| Compound | Space group | System | Method | Remark | Work function [eV] |
|---|---|---|---|---|---|
| La3IrNi2Zn3 | - | (10-10) film, thickness t ≈ 12 Å (ordered-cell indices), Pr substitution at the outermost La sites | PBEsol | - | 2.8 |
| (010) CoMnS3 surface | P21/m, #11 | 6.5 Å thick film | r2SCAN | doubtful | 5.5 |
| Sc2Co2Si | C2/c | (100) surface, 12.7 Å film | HSE06 | - | 3.7 |
| (110) Sc2IrPt surface | P4/mmm, #123 | 6.8 Å thick film | PBEsol | - | 4.0 |
| (10-10) BaNi2Ge surface | P63/mmc, #194 | 10.7 Å thick film | BEEF-vdW | - | 3.3 |
| (001) WPt12 surface | Im-3, #204 | 11.1 Å thick film | BLYP | - | 5.1 |
| SrZrPt2 | - | (110) film, about 10 Å thick (on the ordered crystal's own axes), with Ba for the outermost Sr | HSE06 | - | 2.6 |
| (001) Hf2TaNbGe2 surface | Immm, #71 | 7.3 Å thick film | PBEsol | - | 3.4 |
| (0001) VPd3 surface | P63/mmc, #194 | 4.4 Å thick film | MVS | - | 4.8 |
| Rh4Ni5 | - | (100) film, film thickness ~8 Å, {110}-oriented with respect to the parent cubic axes, Co in place of the outermost Ni | PBEsol | - | 4.5 |
| (10-10) Sr2NiCu surface | P63/mmc, #194 | 10.8 Å thick film | PBEsol | - | 3.0 |
| CaGaAl2 | Pnma | (001) surface, 5.6 Å film | TM | doubtful | 3.8 |
| (001) Ti5VGa6 surface | Immm, #71 | 11.7 Å thick film | HSE06 | - | 4.1 |
| (11-20) Co3Zn surface | R-3m, #166 | 5.0 Å thick film | PBEsol | - | 4.5 |
| (100) NpOS surface | P4/nmm, #129 | 3.7 Å thick film | r2SCAN | doubtful | 5.0 |
| RhZnSb | F-43m | (110) surface, 17.1 Å film | MVS | - | 4.7 |
| (10-11) TiAu3Zn3 surface | R-3, #148 | 11.0 Å thick film | PBEsol | - | 4.5 |
| (11-20) Hf6SnC surface | R-3, #148 | 4.2 Å thick film | PBEsol | - | 3.6 |
| CaPd2SiP | I4mm | (100) surface, 8.2 Å film | LDA | - | 4.4 |
| Fr3Bi | - | (110) film, about 10 Å thick, with Cs for the outermost Fr | r2SCAN | - | 2.2 |
| (100) YNbSi surface | P4/nmm, #129 | 7.9 Å thick film | PBEsol | - | 3.6 |
| (010) Sc7Ge2Te2 surface | Imm2, #44 | 13.7 Å thick film | optB88-vdW | - | 3.8 |
| RuAl2 | I4/mmm | (101) surface, 14.6 Å film | r2SCAN | - | 4.4 |
| YCo2Ge2 | I4/mmm | (100) surface, 3.9 Å film | PBEsol | - | 4.3 |
| (100) ScRhPtIn surface | I-4m2, #119 | 12.8 Å thick film | mBEEF | - | 4.1 |
| AgZnTe2 | - | (110) film, t ≈ 9 Å, outermost Te atoms replaced with Se | PBEsol | doubtful: the cells may differ in a second way, such as a distortion that only some of them made, so their differences needn't come from the stated change | 5.4 |
| Fe2PtPd | P4/mmm | (110) surface, 3.8 Å film | PBEsol+SOC | - | 4.9 |
| (010) Ag2InSe2S surface | Cc, #9 | 12.5 Å thick film | r²SCAN+D3(BJ)-ATM | - | 5.9 |
| (001) Nb2W surface | I4/mmm, #139 | 19.4 Å thick film | HSE03 | - | 3.9 |
| LaYGe3 | Cmcm | (001) surface, 6.0 Å film | r2SCAN | - | 3.6 |
| (11-20) YFeGe2 surface | R-3m, #166 | 8.0 Å thick film | PBEsol | not the ground state; doubtful | 4.1 |
| (010) Mg6Pd5Sn surface | Immm, #71 | 10.0 Å thick film | r²SCAN+D3(BJ)-ATM | - | 3.3 |